Relaxed structures from a DFT study of (CH3)3CN adsorbed on Si-terminated tetragonal MoSi2(112) precovered with 7.3 N per nm²

They can include metastable forms and reference structures, such as a clean host or a free molecule. Learned potentials proposed many of the starting structures, and made any amorphous part.

A slab (C4H9Mo24N10Si60), relaxed in rev-vdW-DF2 with the first 48 atoms held:
107
Lattice="12.8556 0 0 -3.222 9.6417 0 0 0 27.5" pbc="T T F"
Si 3.178 3.18 6
Si 9.606 3.18 6
Si -0.039 6.394 6
Si 6.389 6.394 6
Si 3.172 9.608 6
Si 9.6 9.608 6
Si 5.609 2.397 6.673
Si 12.036 2.397 6.673
Si 2.392 5.611 6.673
Si 8.82 5.611 6.673
Si -0.825 8.825 6.673
Si 5.603 8.825 6.673
Mo 1.581 1.583 7.321
Mo 8.009 1.583 7.321
Mo 4.793 4.797 7.321
Mo 11.22 4.797 7.321
Mo 1.576 8.011 7.321
Mo 8.004 8.011 7.321
Si 3.982 0.769 7.968
Si 10.41 0.769 7.968
Si 0.765 3.983 7.968
Si 7.193 3.983 7.968
Si 3.977 7.197 7.968
Si 10.404 7.197 7.968
Si 3.196 3.199 8.641
Si 9.624 3.199 8.641
Si -0.02 6.413 8.641
Si 6.407 6.413 8.641
Si 3.191 9.627 8.641
Si 9.619 9.627 8.641
Mo 5.597 2.385 9.289
Mo 12.024 2.385 9.289
Mo 2.38 5.599 9.289
Mo 8.808 5.599 9.289
Mo -0.836 8.813 9.289
Mo 5.591 8.813 9.289
Si 1.57 1.571 9.937
Si 7.997 1.571 9.937
Si 4.781 4.785 9.937
Si 11.209 4.785 9.937
Si 1.564 7.999 9.937
Si 7.992 7.999 9.937
Si 4 0.787 10.609
Si 10.428 0.787 10.609
Si 0.784 4.001 10.609
Si 7.212 4.001 10.609
Si 3.995 7.215 10.609
Si 10.423 7.215 10.609
Mo 3.171 3.2 11.187
Mo 0.007 0.002 11.296
Mo -0.023 6.387 11.297
Mo 6.417 6.399 11.261
Mo 9.587 3.218 11.355
Mo 3.206 9.603 11.361
Si 5.569 2.37 11.931
Si 2.344 5.587 11.864
Si 8.797 5.672 11.874
Si -0.807 8.816 11.9
Si 12.012 2.385 11.974
Si 5.611 8.787 11.952
Si 1.7 1.647 12.41
Si 4.818 4.774 12.355
Si 8.079 8.108 12.523
Si 8.044 1.623 12.745
Si -1.596 4.837 12.659
Si 1.631 8.025 12.68
Mo 4.016 0.731 13.101
Mo 10.436 0.79 13.228
Mo 7.06 4.024 13.232
Mo 3.995 7.107 13.215
Mo -2.383 7.284 13.225
Mo 0.793 3.943 13.282
Si 9.479 3.628 13.944
Si 0.121 6.2 13.858
Si 6.58 0.028 14.041
Si -2.743 9.558 14.005
Si 5.974 6.015 14.139
Si 3.047 4.855 14.183
Si 5.262 2.664 14.507
Si -0.381 8.794 14.49
Si 6.097 8.67 14.632
N 12.045 0.671 14.742
Si 12.057 2.376 14.72
N 8.475 4.785 14.716
Si 8.634 6.509 14.745
Si 2.108 2.396 14.82
N 10.367 2.524 14.835
N 5.387 0.964 14.857
N 4.382 8.567 14.875
N 2.013 0.639 14.954
N 3.633 3.3 15.003
N -0.728 7.201 14.966
N 6.981 7.136 15.059
N 0.621 3.092 15.565
H -1.073 5.156 16.346
H 1.462 5.646 16.427
C 0.5 3.752 16.934
H 11.169 3.611 17.02
C -0.891 4.368 17.093
H 2.583 4.415 17.096
C 1.564 4.824 17.154
H -0.05 1.811 17.777
H 1.697 2.166 17.854
C 0.691 2.607 17.943
H -0.964 4.836 18.086
H 1.433 5.261 18.155
H 0.572 2.988 18.968
